DFT results

PBEsol predicts that Co7AgNi2 [P3m1] has a formation energy of 0.12 eV per atom.
LDA gives As₃SeS₂Cl₃ [P1] (ordering with P1 symmetry, 40% of pairs unlike) (remark: doubtful: it includes the strain energy of another functional's geometry) a formation energy of -0.55 eV per atom.
PBEsol predicts that Pt₂AuAl intermetallic [P4/mmm] has a formation energy of -0.62 eV per atom.
PBEsol predicts that β-FeB [Pnma] has a formation energy of -0.43 eV per atom. When FeB (Pnma) is measured, the formation enthalpy is -17 kcal/mol (298 K).
r²SCAN+rVV10 predicts that the lead mercury selenide PbHgSe₂ [Amm2] has a formation energy of -0.28 eV per atom.
PBEsol predicts that Cu2TiF6 [P-31m] has a formation energy of -2.25 eV per atom.
HSE06 predicts that Pd5Cu3 [C2/m] has a formation energy of -0.09 eV per atom.
MACE-MPA-0 (machine-learned potential) gives the mercury tin selenide Hg₄SnSe₅ [R3̄m] a formation energy of -0.15 eV per atom.
PBEsol predicts that VCr4Mo2 [R-3m] has a formation energy of 0.00 eV per atom.
MACE-MPA-0 (machine-learned potential) gives CoNi₂Al₈ intermetallic [P1̄] a formation energy of -0.31 eV per atom.
LDA gives the barium gallium germanide Ba₄Ga₃Ge [Pmm2] (remark: doubtful: it includes the strain energy of another functional's geometry) a formation energy of -0.43 eV per atom.
AM05 predicts that LaPt₂SbAs [P4/nmm] (remark: doubtful: it includes the strain energy of another functional's geometry) has a formation energy of -0.95 eV per atom.
PBEsol predicts that B2 lanthanum bismuthide has a formation energy of -0.86 eV per atom. Experimentally, LaBi (NaCl type, Fm-3m) has a formation enthalpy of -53 kcal/mol, or -1.15 eV/atom.
LDA gives MnGa₂Al₆ intermetallic [P6̄2c] (remark: doubtful: it includes the strain energy of another functional's geometry) a formation energy of -0.04 eV per atom.
PBEsol predicts that Ti4IrCo [P4/mmm] has a formation energy of -0.51 eV per atom.
PBEsol predicts that the scandium indium nitride Sc₅In₂N₇ [C2/m] (ordering with C2/m symmetry, 38% of pairs unlike) has a formation energy of -1.42 eV per atom.
MS-PBEl gives Sr2CoPd3Al4 [P-4m2] (remark: doubtful: it includes the strain energy of another functional's geometry) a formation energy of -0.59 eV per atom.
SevenNet-l3i5 (machine-learned potential) predicts that VSi₃C₄ [R3m] has a formation energy of -0.11 eV per atom.
PET-OMat-S (machine-learned potential) predicts that MgZn₄S₃Te₂ [R3m] has a formation energy of -0.67 eV per atom.
r²SCAN+D4 predicts that Ga₈Se₅S₃ [P3m1] has a formation energy of -0.73 eV per atom.
HSE06 gives LaAu5 [P6/mmm] a formation energy of -0.47 eV per atom.
rVV10 gives C₆H₁₈N₈O₆Se₂ [P1̄] a formation energy of -0.51 eV per atom.
r²SCAN gives Nb₃Ru₄Ag intermetallic [I4/mmm] (remark: doubtful: it includes the strain energy of another functional's geometry) a formation energy of -0.19 eV per atom.
rev-vdW-DF2 predicts that Hf₃Ti₂Se₉Te [P3m1] has a formation energy of -1.22 eV per atom.